Computed values

| Compound | System | Functional | Remark | Charge state stable throughout the bandgap of 4H-SiC [e] |
|---|---|---|---|---|
| O vacancy with added S near the interface of nitrided SiO2 on the polar faces of 4H-SiC | 0.9 Å into the amorphous SiO2 from interface 1, the Si face, (0001), of 4H-SiC against nitrided SiO2 | HSE06 | one site in one model; shallow levels aren't counted | 0.00 |